{"formula": "polar orthorhombic HfO2 (S.G. 29, Pca21), 1.56% O site vacancies, uncompensated", "case": "(111) film at +2% biaxial strain, Hf32O63 cell, uniform polarization reversal through the tetragonal structure", "xc": "r2SCAN", "remark": "not checked against measurements", "switching barrier [meV per formula unit]": 61.7, "energy of the reversed state relative to the start, with the dopants left in place [meV per formula unit]": 2.3, "spontaneous polarization (half the charge switched along c) [μC/cm²]": 47.0}
{"formula": "polar orthorhombic (Pca21) HfO2 with Al on 12.5% of the cation sites and compensating vacancies on 3.12% of the O sites", "case": "0 GPa, one Hf28Al4O62 quasirandom supercell, spatially uniform +P to −P switching, cross-plane oxygen motion through Pbcm", "xc": "r2SCAN", "remark": "not checked against measurements; a more distorted form of the stress-free polar phase is lower", "switching barrier [meV per formula unit]": 197.0, "energy of the reversed state relative to the start, with the dopants left in place [meV per formula unit]": 21.0, "spontaneous polarization (half the charge switched along c) [μC/cm²]": 85.8}
{"formula": "(Zn, Ta)-codoped w-GaN with Zn on 16.7% and Ta on 8.33% of cation sites", "case": "zero external stress, single Ga36Zn8Ta4N48 SQS cell, concerted ferroelectric switching via layered hexagonal geometry", "xc": "r2SCAN", "remark": "not checked against measurements", "switching barrier [meV per formula unit]": 380.4, "energy of the reversed state relative to the start, with the dopants left in place [meV per formula unit]": 1.5, "spontaneous polarization (half the charge switched along c) [μC/cm²]": 130.8}
{"formula": "wurtzite AlN with B on 25% of the cation sites, with the dopants confined to every second basal plane", "case": "stress-free, Al36B12N48 cell, uniform polarization reversal through the layered hexagonal structure", "xc": "r2SCAN+rVV10", "remark": "not checked against measurements", "switching barrier [meV per formula unit]": 352.2, "energy of the reversed state relative to the start, with the dopants left in place [meV per formula unit]": 0.0}
{"formula": "polar orthorhombic Pca21 phase of HfO2 in which aluminum replaces 6.25% of the cations, filling consecutive cation planes normal to c one at a time, and 1.56% of the oxygen atoms are removed for charge balance", "case": "Pbcm-mediated uniform switching, O displaced through the metal planes, Hf30Al2O63 supercell, no external stress", "xc": "r2SCAN", "remark": "not checked against measurements", "switching barrier [meV per formula unit]": 150.3, "energy of the reversed state relative to the start, with the dopants left in place [meV per formula unit]": -0.1, "spontaneous polarization (half the charge switched along c) [μC/cm²]": 71.8}
{"formula": "polar orthorhombic (Pca21) ZrO2 with Mg on 3.12% of the cation sites and compensating vacancies on 1.56% of the O sites", "case": "(111) thin film, -1% epitaxial strain, one Zr31MgO63 SQS supercell, lowest unconstrained path found for ferroelectric switching of 32 f.u.", "xc": "LDA", "remark": "not checked against measurements", "switching barrier [meV per formula unit]": 20.9}
{"formula": "polar orthorhombic (Pca21) ZrO2 with Si on 6.25% of the cation sites", "case": "(001) film at -1% biaxial strain, one quasi-random Zr30Si2O64 cell, uniform polarization reversal through the tetragonal structure", "xc": "r2SCAN+rVV10", "remark": "not checked against measurements", "switching barrier [meV per formula unit]": 31.6, "energy of the reversed state relative to the start, with the dopants left in place [meV per formula unit]": 17.1, "spontaneous polarization (half the charge switched along c) [μC/cm²]": 46.9}
{"formula": "wurtzite ZnO containing 33.3 at.% magnesium relative to total cations", "case": "uniform switching path through layered-hexagonal, (0001) film, ε_biax = -3%, one quasirandom Zn32Mg16O48 cell", "xc": "r2SCAN+rVV10", "remark": "not checked against measurements", "switching barrier [meV per formula unit]": 362.6, "energy of the reversed state relative to the start, with the dopants left in place [meV per formula unit]": -0.1}
{"formula": "wurtzite GaN with Sc on 16.7% of the cation sites", "case": "(0001) film at +2% biaxial strain, one quasi-random Ga40Sc8N48 cell, lowest unconstrained path found for polarization reversal in 48 formula units", "xc": "LDA", "remark": "not checked against measurements", "switching barrier [meV per formula unit]": 90.8}
{"formula": "Pca2_1 Hf0.5Zr0.5O2:(Al,Sc) with 6.25% Al and 6.25% Sc on the cation sublattice and 3.12% charge-compensating V_O on the O sublattice", "case": "zero stress, single Hf14Zr14Al2Sc2O62 SQS, lowest-energy unconstrained switching path found, 32 f.u. reversed", "xc": "PBEsol", "remark": "not checked against measurements; a more distorted form of the stress-free polar phase is lower; its saddle is one of uniform reversal", "switching barrier [meV per formula unit]": 42.3}
{"formula": "wurtzite GaN containing 16.7 at.% scandium relative to total cations", "case": "zero stress, single Ga40Sc8N48 SQS, lowest-energy unconstrained switching path found, 48 f.u. reversed", "xc": "r2SCAN", "remark": "not checked against measurements", "switching barrier [meV per formula unit]": 97.8}
{"formula": "wurtzite Al0.75Sc0.25N containing 16.7 at.% yttrium relative to total cations", "case": "zero stress, single Al28Sc12Y8N48 SQS, lowest-energy unconstrained switching path found, 48 f.u. reversed", "xc": "HSE06 on r2SCAN+rVV10 geometries", "remark": "not checked against measurements", "switching barrier [meV per formula unit]": 43.2}
{"formula": "Sn-doped polar orthorhombic (Pca2_1) ZrO2 with Sn on 3.12% of the cation sites and uncompensated vacancies on 3.12% of the O sites", "case": "0 GPa, one Zr31SnO62 quasirandom supercell, spatially uniform +P to −P switching, cross-plane oxygen motion through Pbcm", "xc": "LDA", "remark": "not checked against measurements", "switching barrier [meV per formula unit]": 114.0, "energy of the reversed state relative to the start, with the dopants left in place [meV per formula unit]": 12.6, "spontaneous polarization (half the charge switched along c) [μC/cm²]": 65.3}
{"formula": "wurtzite Al0.67Sc0.33N with Ga on 16.7% of the cation sites", "case": "(0001) film at +3% biaxial strain, one quasi-random Al24Sc16Ga8N48 cell, lowest unconstrained path found for polarization reversal in 48 formula units", "xc": "r2SCAN+rVV10", "remark": "not checked against measurements", "switching barrier [meV per formula unit]": 50.8}
{"formula": "polar orthorhombic (Pca21) HfO2 with In on 6.25% of the cation sites and Nb on 6.25% of the cation sites", "case": "stress-free, one quasi-random Hf28In2Nb2O64 cell, uniform polarization reversal through the tetragonal structure", "xc": "LDA", "remark": "not checked against measurements; the tetragonal structure is distorted", "switching barrier [meV per formula unit]": 74.7, "energy of the reversed state relative to the start, with the dopants left in place [meV per formula unit]": -1.2, "spontaneous polarization (half the charge switched along c) [μC/cm²]": 57.0}
{"formula": "wurtzite GaN containing 16.7 at.% lutetium relative to total cations", "case": "uniform switching path through layered-hexagonal, (0001) film, ε_biax = +2%, one quasirandom Ga40Lu8N48 cell", "xc": "LDA", "remark": "not checked against measurements", "switching barrier [meV per formula unit]": 352.1, "energy of the reversed state relative to the start, with the dopants left in place [meV per formula unit]": 0.7, "spontaneous polarization (half the charge switched along c) [μC/cm²]": 116.4}